{"formula": "Ru(OH)(ad) + H(ad) → Ru(ad) + H2O(ad) on Ru(10-15)", "xc": "rev-vdW-DF2", "remark": "this method missed its lab check; the saddle is only one stage's, and another may be higher; DFT didn't follow the whole path", "activation barrier with respect to the separately adsorbed reactants [eV]": 1.41}
{"formula": "conversion of surface-bound MoCl4 and AlH2 into surface-bound AlH2Cl and MoCl3 on Mo(110)", "xc": "optB88-vdW//rev-vdW-DF2", "remark": "the same calculation in rev-vdW-DF2 missed its lab check; only an estimate, as no saddle converged", "activation barrier with respect to the separately adsorbed reactants [eV]": 0.77}